First-principles data

- bare Mo(110), reaction HBpin → C6H12BO2* + H* (by C-H scission; HBpin = pinacolborane), 1.12 nm² cell: rev-vdW-DF2//r2SCAN+rVV10 (remark: not checked against measurements) ΔE_rxn (separated reactants → adsorbed products, surface annealed) -2.27 eV
- free pair of neutral sulfur and rubidium atoms, lowest electronic state found, interaction energy divided by the bare nuclear Coulomb repulsion: scalar-relativistic r2SCAN (remark: not checked against measurements) φ(r = 0.5 Å) 0.0691, φ(r = 0.6 Å) 0.0467, φ(r = 0.7 Å) 0.0336, φ(r = 0.8 Å) 0.0253, φ(r = 0.9 Å) 0.0192, φ(r = 1 Å) 0.0143
- O_i near the a-HfO2/a-InGaZn4O7 interface, 2.8 Å into the amorphous InGaZn4O7 from interface 1, bonded to 1 In + 1 O + 1 Zn at charge +1, bonded to 1 Ga + 3 Zn at charge -2: r2SCAN (remark: one site in one model; the glass itself may hold the carrier; the same calculation in HSE06 missed its lab check) (+1/0) charge transition level above the VBM of amorphous InGaZn4O7 0.14 eV
- gas-phase dissociation Rh(iPr-amd)⁻ → Rh + iPr-amd⁻, iPr-amd: N,N'-diisopropylacetamidinato: ωB97M-V//ωB97X-D3(BJ) (remark: not checked against measurements; a ground state's spin is unsure; an atom's spin-orbit lowering may be too small) ΔE of dissociation at 0 K 1.54 eV
- an isolated pair of neutral F and Na atoms, lowest electronic state found, head-on collision, by centre-of-mass energy: scalar-relativistic Hartree-Fock (remark: not checked against measurements) distance of closest approach at 1 eV 1.413 Å, distance of closest approach at 3 eV 1.346 Å, distance of closest approach at 10 eV 1.203 Å, distance of closest approach at 30 eV 0.989 Å, distance of closest approach at 100 eV 0.676 Å, distance of closest approach at 300 eV 0.4791 Å
- H_i near the a-Al2O3/a-In3GaZn2O8 interface, site in a-Al2O3 at 0.2 Å from interface no. 2, bound to 1 O in the +1 state and to 1 Ga in the -1 state: HISS (remark: one site in one model; one charge is only metastable; the same calculation in HSE06 missed its lab check) (+1/-1) charge transition level above the VBM of amorphous In3GaZn2O8 3.91 eV
- Cu (Fm-3m, no. 225), Cu-site Cr at the energy barrier top for 1/6[11-2] shear on (111): PBEsol on r2SCAN geometries (remark: not checked against measurements) E_seg at the site nearest the fault plane, negative for binding -0.016 eV
- an isolated pair of neutral Co and Br atoms, lowest electronic state found, relative to the separate atoms: scalar-relativistic r2SCAN (remark: not checked against measurements; r2SCAN's free Co atom has a configuration that isn't the lowest in CCSD(T)) energy relative to the separated atoms at R = 1.5 Å 6.936 eV, energy relative to the separated atoms at R = 1.6 Å 2.746 eV, energy relative to the separated atoms at R = 1.8 Å -1.640 eV, energy relative to the separated atoms at R = 2 Å -3.205 eV
- diamond-structure Si (Fd-3m) in which In replaces 1.85% of the atoms (N_In = 9.2×10²⁰ cm⁻³), neutral dopants in a periodic supercell, undoped r2SCAN lattice parameters, without SOC: LAK on r2SCAN geometries (remark: not checked against measurements; its carriers are neither clearly free nor bound) host-core-aligned shift of the conduction band minimum (CBM) with doping 0.057 eV, CBM spectral weight 97 %, In character at the bottom of the conduction band 1.9 %
- clean Ru(0001), reaction Ru(EtCp)2 → C14H17Ru* + H* (by C-H scission; Ru(EtCp)2 = bis(ethylcyclopentadienyl)ruthenium), 1.01 nm² supercell: RPBE//r2SCAN+rVV10 (remark: r2SCAN+rVV10 missed its lab check on barriers; a higher saddle may lie on the way; crowded by its periodic images) E_TS relative to the separated reactants 1.49 eV
- scission of surface-bound Ni(PF3)2 into surface-bound Ni(PF3) and PF3 on the Ni/Si termination of NiSi(111): rev-vdW-DF2 (remark: this method puts whole depositions too far uphill) reaction energy for separately adsorbed reactants and products -0.47 eV
- calcium and silicon co-doped AlN, hexagonal BN-like polymorph with planarity enforced, 4.17% and 4.17% of cation sites respectively, σ = 0, single SQS configuration, Al44Ca2Si2N48: r2SCAN+rVV10 (remark: not checked against measurements) a 3.311 Å, unit-cell parameter c 4.166 Å
- gaseous TaClBr2, name: dibromochlorotantalum: PBE0-D3(BJ)//ωB97X-D3(BJ) (remark: not checked against measurements; a ground state's spin is unsure) VIE 7.58 eV, ionization energy (adiabatic) 7.32 eV, EA_vert 1.44 eV, adiabatic electron affinity EA_ad 1.61 eV
- a-InGaZnO (In:Ga:Zn = 4:2:3), O atom (bonded to 2 In and 2 Zn at 1.97 to 2.15 Å), pristine structure from quench run 6: LAK on r2SCAN geometries (remark: such values missed their lab check; a learned potential made the glass) C_Q(¹⁷O) 1.55 MHz
- intermetallic YPd2Al (P63/mmc, no. 194), r2SCAN-relaxed structure: r2SCAN + Boltzmann transport with a constant relaxation time (remark: this method missed its lab check on Hall coefficients for a constant mean free path; the mean Hall coefficient's sign depends on the scattering that is assumed) initial slope dρ_H/dB of the ordinary Hall resistivity for B ∥ a at 295 K (negative if electron-like) 0.322 ×10⁻¹⁰ m³/C, ordinary Hall resistivity per unit field ρ_H/B at 295 K for weak B along c (negative for electron-like conduction) 0.419 ×10⁻¹⁰ m³/C, low-field ordinary Hall constant at 295 K, averaged over field directions (positive if hole-like) 0.354 ×10⁻¹⁰ m³/C
- reaction 15 CuAl2(s) + Al(CH3CH(CH2)CH3)3(g) → 4 Al4C3(s) + 15 CuAl(s) + 27/2 H2(g): r2SCAN+rVV10//rev-vdW-DF2 (remark: this method missed its lab check, putting depositions too far uphill) electronic contribution to the reaction energy -1.22 eV, Δ_rG at 200 °C, p_i = 1 bar for every gas -10.07 eV, Δ_rG at 300 °C, p_i = 1 bar for every gas -11.29 eV, Δ_rG at 400 °C, p_i = 1 bar for every gas -12.53 eV